With OFR2, we obtain for TaPd2Ga in P4/mmm an E_form of -0.42 eV atom⁻¹.
With vdW-DF-cx, we obtain for Al1 As2 In2 P1 in Cm, #8 (remark: doubtful: it includes the strain energy of another functional's geometry) an E_form of -0.29 eV atom⁻¹.